Computed values

1. low-density a-InGaZnO4 model with ρ = 4.75 g·cm⁻³, Zn atom (bonded to 4 O; 3.30 Å from the defect) at an O vacancy holding one H (charge -1; as H on metal; the missing O was bonded to 1 Ga and 3 Zn; nearest metals Ga at 1.7 Å, Zn at 1.8 Å, Zn at 2.1 Å, Ga at 3.7 Å and In at 3.7 Å): HSE06 on r2SCAN geometries (remark: such values missed their lab check; a learned potential made the glass; it may ionize in a larger cell; metals trap two of the electrons, and in HSE06 such forms are almost never as stable as charge +1) quadrupole coupling C_Q of ⁶⁷Zn 27.4 MHz